Simulation summary

Calculations on tetragonal N4 P1 Sc5 (I4/m) (biaxially strained by +2.25% in the (001) plane, cell otherwise fixed) with PET-MAD-S 1.6 (machine-learned potential) yield an energy relative to the unstrained cell of 15.92 meV/atom and a mean in-plane stress, positive in tension of 8.338 GPa.